{"compound": "Ga5N4P", "space_group": "Imm2", "method": "LDA", "remark": "doubtful: it includes the strain energy of another functional's geometry", "energy of formation [eV/atom]": -0.60}
{"compound": "NbIrSi", "space_group": "F-43m", "method": "RPA@r²SCAN", "energy of formation [eV/atom]": -0.70}
{"compound": "PtPbPO6", "space_group": "P312", "method": "GGA-PBEsol", "energy of formation [eV/atom]": -1.27}
{"compound": "La4Pt2CuAg5", "space_group": "Fmm2", "method": "PET-OMat-S (machine-learned potential)", "energy of formation [eV/atom]": -0.50}
{"compound": "SnSi5P6", "space_group": "Cm", "method": "HSE", "remark": "doubtful: it includes the strain energy of another functional's geometry", "energy of formation [eV/atom]": -0.11}
{"compound": "PtSeS", "space_group": "P2/m", "method": "r²SCAN+rVV10", "energy of formation [eV/atom]": -0.47}
{"compound": "ZnCo3Ge2", "space_group": "P6/mmm", "method": "r²SCAN+rVV10", "remark": "doubtful: it includes the strain energy of another functional's geometry", "energy of formation [eV/atom]": -0.05}
{"compound": "Mg2AuSn", "space_group": "P4/mmm", "method": "r²SCAN+SOC", "energy of formation [eV/atom]": -0.36}
{"compound": "MgBeZnSe3", "space_group": "P3m1", "method": "SCAN", "energy of formation [eV/atom]": -0.99}
{"compound": "TaCu2", "space_group": "Fmmm", "method": "TM", "remark": "doubtful: the cell isn't fully relaxed", "energy of formation [eV/atom]": 0.12}
{"compound": "TaMo3Se7Te", "space_group": "P3m1", "method": "rVV10", "energy of formation [eV/atom]": -0.56}
{"compound": "MgZn4S4Se", "space_group": "R3m", "method": "GGA-PBEsol", "energy of formation [eV/atom]": -0.90}
{"compound": "Si2MoVN4", "space_group": "P3m1", "method": "TM", "energy of formation [eV/atom]": -0.59}
{"compound": "Cs2NaLiZn2O4", "space_group": "Cm", "method": "MACE-MPA-0 (machine-learned potential)", "energy of formation [eV/atom]": -1.46}
{"compound": "Y4ZrCu", "space_group": "P4/mmm", "method": "r²SCAN+SOC", "energy of formation [eV/atom]": -0.02}
{"compound": "SnHgS2", "space_group": "R3m", "method": "LDA", "energy of formation [eV/atom]": -0.30}
{"compound": "Ga2AlAsSb2", "space_group": "P3m1", "method": "HSE", "energy of formation [eV/atom]": -0.30}
{"compound": "B3N2Sb", "space_group": "P3m1", "method": "HSE", "remark": "doubtful: it includes the strain energy of another functional's geometry", "energy of formation [eV/atom]": 0.12}
{"compound": "Mo2CuB2", "space_group": "Immm", "method": "GGA-PBEsol", "energy of formation [eV/atom]": -0.33}
{"compound": "Rh2CuAl", "space_group": "P4mm", "method": "r²SCAN+rVV10", "energy of formation [eV/atom]": -0.34}
{"compound": "NbIrAgPt", "space_group": "Pmmm", "method": "vdW-DF3-opt2", "energy of formation [eV/atom]": -0.15}
{"compound": "IrRuPt2O8", "space_group": "Immm", "method": "LDA", "remark": "doubtful: it includes the strain energy of another functional's geometry", "energy of formation [eV/atom]": -1.09}
{"compound": "Ba2TeSe2S", "space_group": "P1", "method": "WC", "remark": "doubtful: it includes the strain energy of another functional's geometry", "energy of formation [eV/atom]": -1.34}
{"compound": "MgHfIrGa", "space_group": "F-43m", "method": "SevenNet-l3i5 (machine-learned potential)", "energy of formation [eV/atom]": -0.55}
{"compound": "MnCo2In", "space_group": "Fm-3m", "method": "PET-OMat-S (machine-learned potential)", "energy of formation [eV/atom]": 0.04}
{"compound": "BeCdGe2As4", "space_group": "I-4", "method": "HSE", "energy of formation [eV/atom]": -0.17}
{"compound": "K2Cd2SSe2", "space_group": "C2/m", "method": "optB86b-vdW", "remark": "doubtful: it includes the strain energy of another functional's geometry", "energy of formation [eV/atom]": -0.92}
{"compound": "Ti4TaAg3Al2", "space_group": "P4mm", "method": "AM05", "remark": "doubtful: it includes the strain energy of another functional's geometry", "energy of formation [eV/atom]": -0.10}
{"compound": "La4SnSeS2", "space_group": "I-4m2", "method": "PET-OMat-S (machine-learned potential)", "energy of formation [eV/atom]": -1.74}
{"compound": "ZnSnBr6", "space_group": "R-3", "method": "LDA", "energy of formation [eV/atom]": -0.95}
{"compound": "Pb3Se2Te", "space_group": "P21/m", "method": "TPSS", "remark": "doubtful: it includes the strain energy of another functional's geometry", "energy of formation [eV/atom]": -0.52}
{"compound": "Nb5Ga", "space_group": "P2/m", "method": "GGA-PBEsol", "remark": "doubtful: it relaxed to a cell whose proportions differ from the given one's by over 8%", "energy of formation [eV/atom]": -0.14}